When the (001) surface of TiPd4Ni3Ge4 (P-42m) (19.2 Å film) is calculated with HSE06 (remark: doubtful), the work function is 4.6 eV.
When a (110)-oriented surface of BaYPt2 (P4/mmm) (5.0 Å thick film) is calculated with r2SCAN, the work function is 2.5 eV.
When a (110)-oriented surface of Ca2PtAu (P21/m) (10.2 Å thick film) is calculated with SCAN+rVV10, the work function is 4.1 eV.
When the (100) surface of YCo2Si2 (I4/mmm) (11.5 Å film) is calculated with HISS, the work function is 4.2 eV.
We ran HSE12s on a (10-10)-oriented surface of Ca2RhAl3 (P63/mmc) (9.6 Å thick film) and found that its work function is 2.9 eV.
When a (001)-oriented surface of Au2Al (Pnma) (8.9 Å thick film) is calculated with PBEsol (remark: doubtful), the work function is 4.8 eV.
When a (110)-oriented surface of full-Heusler Rh2NiSn (6.5 Å thick film) is calculated with optPBE-vdW, the work function is 4.8 eV.
When a (001)-oriented surface of Nb3WMo8 (Immm) (9.5 Å thick film) is calculated with r2SCAN+SOC, the work function is 4.1 eV.